Relaxed structures from a DFT study of N on O's site near the interface of amorphous Al2O3 on amorphous InGaZn4O7

They can include metastable forms and reference structures, such as a clean host or a free molecule. Learned potentials proposed many of the starting structures, and made any amorphous part.

A periodic cell (Al104Ga22In22NO309Zn88, charge +4, net moment 1 μB), relaxed in HSE06:
546
Lattice="11 11 0 -11 11 0 0 0 25.5228" pbc="T T T"
Zn 3.57 4.393 0.027
O 2.18 11.313 -0.002
Al 3.621 12.346 0.033
Zn 3.569 15.379 0.045
O -5.481 14.896 0.139
Zn 0.556 1.346 0.19
O -2.423 7.774 0.172
Zn 0.561 12.338 0.168
O 5.515 14.878 0.176
O -2.444 18.769 0.177
Zn 2.273 6.965 0.342
Zn -5.905 8.65 0.33
Al -0.313 15.582 0.33
Zn 2.253 17.961 0.343
Al -0.291 4.597 0.351
Zn -0.467 7.904 0.417
Zn 5.096 8.635 0.382
Ga -4.35 11.5 0.44
Zn -0.483 18.907 0.421
O -4.002 9.73 0.544
Ga 6.639 11.505 0.517
O 6.996 9.734 0.593
In -3.423 16.84 0.648
In -3.412 5.839 0.664
O -7.79 8.848 0.759
O 3.201 8.831 0.763
O 3.014 5.61 1.428
O -4.985 7.225 1.404
O 6.015 7.194 1.433
Zn -2.392 13.315 1.355
Zn 8.613 13.323 1.405
O 2.996 16.61 1.425
O -7.057 12.874 1.654
O 3.962 12.878 1.686
O -0.573 1.577 1.827
O -0.58 12.571 1.802
O -4.136 12.368 2.041
O -3.249 14.986 2.04
O -3.231 4 2.068
O -0.119 4.502 2.134
O 0.861 7.61 2.104
In -3.263 8.469 2.101
In 7.734 8.452 2.126
O 6.868 12.377 2.12
O -0.147 15.478 2.121
O 0.867 18.609 2.09
In -5.303 14.203 2.204
In 5.719 14.212 2.266
Zn -6.529 6.529 2.352
Zn 4.469 6.519 2.395
Zn 1.381 5.717 2.57
O -2.343 6.612 2.554
Zn -8.628 8.904 2.588
Zn 2.358 8.901 2.582
Zn 1.359 16.708 2.554
O -2.315 17.6 2.554
Zn -0.318 10.912 2.747
Zn 10.653 10.911 2.772
O -1.483 9.377 2.954
O -9.351 10.698 3.009
O 1.67 10.699 3.017
Ga -7.961 11.977 2.999
Ga 3.056 11.98 3.022
O -1.487 20.356 2.983
Zn 0.33 13.792 3.148
Zn 0.329 2.817 3.159
O 4.882 15.897 3.313
O 4.87 4.875 3.355
Zn -0.527 7.702 3.523
Zn -0.52 18.686 3.513
O -7.215 7.9 3.612
O 3.783 7.925 3.613
In -2.055 15.821 3.602
In -2.085 4.855 3.65
O -4.054 9.582 3.658
O 6.944 9.559 3.675
Zn -4.721 11.555 3.718
O 2.179 2.446 3.808
O -6.64 10.965 3.77
O 4.395 11.023 3.829
O 2.173 13.451 3.794
Zn 6.315 11.65 3.855
O -5.551 13.451 4.244
Zn -5.745 8.923 4.444
Zn 5.224 9.005 4.419
O 5.498 13.55 4.38
O 1.932 16.463 4.437
O 1.981 5.479 4.461
Ga -2.346 10.043 4.597
Ga 8.633 9.985 4.636
In 3.439 14.878 4.615
O -0.796 3.437 4.695
In 3.436 3.87 4.661
O -0.806 14.383 4.697
Zn -5.265 5.766 4.845
O -0.724 11.183 4.766
O 10.259 11.168 4.785
Zn -5.214 16.72 4.847
O 0.931 19.401 4.846
O 0.929 8.422 4.863
O -1.065 6.363 5.035
Zn -9.94 10.362 5.036
Zn 1.076 10.381 5.033
O -1.077 17.316 5.041
Zn 2.607 7.342 5.08
Zn 2.606 18.294 5.068
O -3.427 15.936 5.241
O -3.443 5.061 5.29
O -3.342 11.495 5.314
O 7.645 11.404 5.379
O 6.389 7.339 5.606
O -4.674 7.407 5.61
Zn -6.757 11.514 5.629
In 0.368 4.889 5.722
Zn 4.235 11.549 5.696
In 0.369 15.845 5.735
O -2.094 8.685 5.828
Ga -2.891 6.896 5.947
Zn -1.562 12.616 5.893
Zn 9.357 12.559 5.907
In -4.51 14.083 5.916
Ga -2.836 17.837 5.935
O -2.068 19.646 5.882
O -6.2 15.474 6.139
O 4.604 15.688 6.09
O 4.967 9.746 6.203
O -6.023 9.762 6.189
O -8.608 11.248 6.169
O 2.377 11.236 6.183
In 6.4 14.279 6.186
O 1.819 3.603 6.626
In -0.251 8.028 6.583
In -0.202 18.986 6.582
O 1.759 14.58 6.675
Zn -4.399 10.764 6.799
O 3.239 18.7 6.845
Zn 1.425 1.699 6.859
O 3.288 7.66 6.854
Zn 6.55 10.804 6.899
O -5.618 12.478 6.963
O 5.339 12.476 7.03
Zn 1.462 12.665 6.996
O 8.14 13.497 7.123
O -2.879 13.588 7.111
Zn 5.363 8.114 7.222
Zn -5.681 8.148 7.26
Zn -8.18 9.594 7.347
O 0.505 6.204 7.407
Zn 2.874 9.59 7.36
O 0.549 17.183 7.412
O -0.335 1.503 7.54
O -0.366 12.461 7.579
O 0.824 20.397 7.614
O 0.869 9.336 7.657
O -2.363 6.927 7.783
O -2.314 17.83 7.77
Zn 4.675 5.109 7.944
Zn 4.637 16.193 7.983
Zn 2.234 6.874 8.239
O 6.201 15.103 8.199
O -4.285 9.64 8.35
Zn 2.301 17.819 8.262
O 6.657 9.574 8.396
Zn -1.354 2.899 8.498
Ga 1.931 3.84 8.481
O 5.624 6.702 8.547
Zn -6.809 12.183 8.48
Ga 1.93 14.823 8.522
Zn -0.03 21.842 8.539
Zn 0.098 10.809 8.605
Zn 4.187 12.199 8.574
Zn -4.014 13.264 8.638
Zn -1.272 13.861 8.601
O -5.513 6.845 8.669
Zn 6.938 13.412 8.783
Zn -3.774 5.677 8.902
Zn -0.859 5.779 8.89
O -7.163 10.295 8.937
O 3.808 10.305 8.942
O 2.494 13.101 8.891
O -8.409 13.174 8.94
Zn -0.805 16.73 8.914
O 3.056 5.153 9.036
O -5.107 14.934 8.963
Zn -3.75 16.616 8.996
In 8.261 8.495 9.055
O 3.061 16.107 9.125
In -2.761 8.549 9.212
O 0.343 4.015 9.344
O -2.269 4.489 9.346
O 0.332 15 9.394
O -2.278 15.448 9.365
O -1.476 10.135 9.601
O 9.432 10.109 9.605
Zn -5.328 10.326 9.944
O -5.364 12.417 9.87
O 5.654 12.417 9.913
O 2.428 7.593 9.988
O 8.534 13.045 10.033
O 2.515 18.656 9.957
Zn 5.642 10.258 10.063
O -2.49 13.034 10.079
O -9.955 11 10.164
O -0.479 18.092 10.248
O -0.61 7.124 10.274
O 1.124 10.956 10.291
Zn 5.526 7.316 10.397
O -3.469 18.119 10.448
O -3.542 7.103 10.476
Zn -5.53 7.406 10.535
In -8.345 9.643 10.57
Ga -5.65 14.132 10.569
In 2.807 9.587 10.676
Ga -2.494 11.321 10.682
Ga 8.523 11.368 10.745
In -8.955 12.69 10.921
Zn 3.35 5.407 11.038
In 2.145 12.666 10.982
Ga -2.611 3.659 11.083
Ga 1.002 7.28 11.08
O -3.74 10.073 11.094
Ga -2.569 14.669 11.148
Ga 1.143 18.194 11.081
O 4.738 8.841 11.238
Zn 3.464 16.083 11.206
Zn 0.323 4.428 11.27
O 7.135 10.399 11.314
Zn -0.318 20.873 11.286
Zn -0.286 9.936 11.352
Ga 5.372 13.445 11.398
O 6.578 14.865 11.378
Zn 0.372 15.365 11.373
O 3.674 14.162 11.482
O -7.227 14.415 11.485
O -6.346 9.131 11.586
O -4.331 14.877 11.621
Zn -1.948 17.967 11.677
O -1.448 4.912 11.835
Zn -2.072 6.951 11.766
O 3.465 11.277 11.819
O -1.412 15.967 11.848
O -7.91 11.267 11.934
O 4.927 6.138 11.977
O -6.066 6.153 11.95
O 1.169 8.827 12.04
O 1.142 19.796 11.97
O 0.69 2.704 12.102
O 1.626 5.766 12.05
O 9.757 11.364 12.102
O 0.644 13.589 12.092
O 1.691 16.694 12.068
O -1.429 11.307 12.184
O -1.623 19.649 12.622
O -1.579 8.642 12.65
Al -6.611 10.505 12.74
Zn -4.524 5.26 12.787
O -5.184 11.582 12.806
Zn -4.454 16.442 12.791
O -2.53 2.582 12.865
Ga -0.822 1.868 13.048
Zn 4.734 7.902 12.979
Zn 7.724 9.623 12.969
Zn -3.128 9.745 12.979
Ga -0.806 12.815 13.035
O -2.41 13.723 12.993
O 5.586 12.618 13.142
Zn -6.261 7.591 13.241
Al 4.068 11.506 13.428
Zn -6.695 14.717 13.418
O -2.997 6.211 13.625
Zn 0.019 19.592 13.64
Zn 0.028 8.623 13.704
N -5.267 12.57 13.668
O -2.969 17.238 13.709
Zn -1.368 5.206 13.77
Zn -1.287 16.285 13.802
Al 1.89 6.098 13.945
O 3.003 7.488 13.874
O 2.944 18.459 13.902
Al 1.952 16.994 14.042
Zn 1.373 2.897 14.061
O 0.133 6.67 14.147
O 6.37 8.39 14.075
O -6.478 12.842 14.093
Ga 7.116 13.376 14.097
Zn 4.308 14.195 14.095
O 2.654 4.385 14.195
O -4.668 8.208 14.188
Ga -3.733 13.627 14.24
Zn 1.516 13.722 14.184
O 2.787 15.418 14.247
O 0.221 17.718 14.227
O 0.382 1.213 14.264
O 3.121 12.638 14.27
O 6.204 15.035 14.346
O -0.497 3.673 14.419
O -6.759 9.81 14.374
O 4.227 9.962 14.367
O 0.164 12.213 14.397
O -4.863 15.126 14.437
O -0.23 14.902 14.472
O 7.23 10.696 14.572
O -3.68 10.475 14.701
O 1.249 20.583 14.812
O 1.279 9.61 14.885
Al -3.367 7.273 15.016
Al -8.163 8.836 14.984
Al 2.881 8.859 14.97
Al -3.378 18.432 14.967
Al -5.156 9.64 15.287
Al 5.826 9.816 15.261
Al -10.575 10.994 15.481
Al 0.406 11.008 15.579
O 7.832 12.905 15.74
O -1.808 7.747 15.843
O -3.1 12.891 15.833
O -1.905 18.869 15.85
O 1.681 6.004 15.866
O 9.756 10.472 15.922
Al -0.006 6.735 15.98
O -1.234 10.393 15.989
Al -2.813 11.166 16.02
Al 8.157 11.205 15.954
Al -4.925 15.994 16.016
O 4.413 16.699 16.047
O 1.801 16.962 15.974
Al 0.224 17.8 16.043
Al -0.334 3.722 16.146
Al 2.674 4.553 16.113
O 4.338 5.315 16.066
Al 5.93 15.702 16.078
O 1.451 3.215 16.215
O 4.603 14.231 16.169
Al -0.067 14.943 16.188
Al 3.019 15.437 16.157
O -4.341 17.607 16.164
O -4.028 6.259 16.291
O 1.588 14.246 16.302
O -0.965 5.352 16.566
O 3.246 8.253 16.585
O -7.803 8.366 16.628
O -5.599 10.966 16.603
O 5.337 11.175 16.562
O -4.5 8.749 16.727
O 6.527 9.018 16.706
O -0.787 16.537 16.699
O -3.474 15.306 16.881
O -3.626 4.053 17.05
Al -1.202 8.948 16.996
O -9.978 11.511 16.963
Al -1.226 20.025 16.967
O 0.372 8.138 17.076
O 0.882 11.584 17.084
Al 4.834 12.781 17.136
O 0.371 19.254 17.079
O -1.135 2.742 17.285
O -1.08 14.058 17.264
Al 1.625 1.98 17.517
Al -2.524 5.331 17.537
Al 3.597 6.421 17.462
Al -2.91 13.668 17.476
Al 3.544 17.478 17.456
Al -5.977 12.309 17.622
Al 1.65 13.004 17.568
Al 7.935 13.418 17.582
Al -2.275 16.386 17.644
O -3.232 10.945 17.748
O 7.779 11.159 17.722
Al -4.553 7.351 17.842
Al 6.47 7.531 17.792
Al 1.962 8.563 17.832
O 2.963 4.696 17.882
O -7.683 12.527 17.916
O 3.088 15.736 17.947
Al 1.945 19.646 17.876
Al -4.775 10.055 17.979
Al 6.131 10.308 17.994
O 3.299 12.506 17.967
O -4.831 13.537 18.102
O 6.141 13.289 18.249
O 5.104 6.507 18.399
O -5.953 6.504 18.483
O -3.175 17.617 18.519
O -3.199 6.568 18.633
O 2.486 7.134 18.643
O -1.49 9.395 18.68
O 9.47 9.472 18.66
O 2.441 18.189 18.661
O 2.248 9.986 18.792
O 1.108 2.907 18.911
O -8.773 10.042 18.869
O 5.962 8.827 19.04
O -2.16 12.893 18.991
O 1.124 13.95 18.953
Al -0.809 3.058 19.128
O -1.8 4.564 19.078
O -5.065 8.778 19.116
Al -0.752 14.084 19.129
Al -2.004 11.131 19.225
O -5.87 11.264 19.18
Al 3.35 11.29 19.244
O 8.763 12.931 19.198
O -1.835 15.566 19.184
Al 8.959 11.174 19.288
Al -7.71 11.348 19.299
O 5.109 11.112 19.355
Al 2.482 4.164 19.474
Al 2.534 15.196 19.51
Al 5.754 14.089 19.748
Al -5.257 14.181 19.711
O -4.52 4.673 20.094
O 1.152 5.272 20.076
Al -5.789 5.898 20.136
Al 5.208 5.974 20.092
O 0.76 8.381 20.12
Al -0.969 8.456 20.066
O -7.058 14.119 20.052
O 3.96 14.123 20.123
O -4.529 15.742 20.063
O 1.139 16.291 20.083
O 0.72 19.418 20.14
Al -1.009 19.534 20.059
Al -2.769 5.578 20.175
O -0.312 11.245 20.238
Al -2.832 16.66 20.189
Al 2.052 6.938 20.343
O 10.677 11.262 20.265
Al 1.193 10.117 20.395
Al 2.022 17.948 20.359
O -1.615 6.947 20.491
Al -9.833 10.14 20.461
O -3.218 10.815 20.52
O -1.701 18.037 20.464
O 3.594 5.583 20.622
Al -5.983 8.611 20.612
Al 5.048 8.678 20.564
O 7.75 10.786 20.562
O 3.574 16.579 20.666
O -8.575 11.443 20.81
O 2.452 11.382 20.765
O -0.433 3.026 20.948
Al -4.824 11.401 20.925
Al 6.114 11.354 20.907
O -7.706 8.332 21.002
O 3.325 8.335 20.968
O -0.451 14.013 20.951
O -5.103 13.115 21.094
O -5.152 7.152 21.229
O 5.879 7.197 21.175
O 5.912 13.073 21.177
Al 0.598 4.352 21.438
Al 0.578 15.356 21.436
O -1.471 9.164 21.625
O -5.764 10.057 21.567
Al -0.256 1.429 21.686
O 5.299 9.986 21.678
Al -0.223 12.408 21.662
O -1.466 20.205 21.653
Al -6.793 13.67 21.828
Al 4.265 13.638 21.863
O 2.238 3.741 22.031
O -2.6 5.52 22.044
O -2.627 16.584 22.039
O 1.852 6.627 22.133
O 2.191 14.76 22.055
Al -1.959 7.268 22.201
Al -2.554 10.481 22.19
Al 8.403 10.482 22.24
O 1.829 17.635 22.154
Al -1.97 18.328 22.198
O 0.946 10.066 22.333
O -10.063 10.099 22.371
Al 3.308 5.346 22.505
O -1.75 12.121 22.488
O 9.23 12.129 22.525
Al 3.283 16.331 22.533
Al -8.663 11.341 22.607
Al 2.358 11.307 22.56
Al 2.99 8.074 22.74
O -7.042 12.167 22.742
Al -8.03 8.058 22.766
O 3.958 12.143 22.761
O -6.266 15.101 22.788
O 4.719 15.085 22.837
O 1.06 1.637 22.946
O -4.168 11.351 22.879
O 1.083 12.602 22.927
O -0.176 4.787 22.981
O -3.353 7.902 23.02
O 7.634 7.972 23.006
O 6.837 11.324 22.989
O -0.221 15.823 22.959
O 4.23 6.837 23.144
Al -5.021 7.204 23.105
Al 5.987 7.241 23.084
O -6.791 6.827 23.19
O -0.549 7.484 23.273
Al -5.96 10.575 23.34
Al -2.042 15.603 23.341
O -0.566 18.506 23.282
Al -2.022 4.564 23.364
Al -0.373 9.299 23.358
Al 5.066 10.566 23.396
O -3.434 14.392 23.368
O 7.566 14.378 23.427
Al -0.387 20.321 23.388
O 3.254 9.849 23.479
O -7.748 9.855 23.471
Al -3.09 12.672 23.491
Al 7.898 12.656 23.557
Al 0.839 6.356 23.654
Al 0.807 17.355 23.657
Al 1.645 3.283 23.774
Al 1.651 14.261 23.772
O -2.038 9.95 23.861
O 8.965 9.96 23.907
O -5.243 8.897 24.033
Al -4.946 15.231 23.978
Al 6.049 15.213 24.02
O 2.297 5.098 24.074
O 5.755 8.874 24.102
O 2.273 16.091 24.099
O -4.463 5.876 24.238
O 1.948 7.869 24.204
O -4.451 16.892 24.203
O 1.925 18.879 24.222
Al -3.282 8.884 24.537
Al 7.698 8.905 24.566
O -7.967 13.747 24.726
O 3.015 13.73 24.758
Al -8.885 9.577 25.002
Al 2.122 9.573 24.995
O -5.945 11.425 25.027
O 0.42 3.178 25.121
O -1.903 4.747 25.139
O 0.301 9.54 25.064
O 5.051 11.414 25.083
O 0.389 14.163 25.085
O -1.928 15.737 25.124
O 0.296 20.55 25.093
O -2.982 12.466 25.21
O 8.012 12.467 25.28
O 0.373 6.157 25.424
O 0.34 17.152 25.424
O -8.822 11.332 25.468
Al -7.376 12.354 25.517
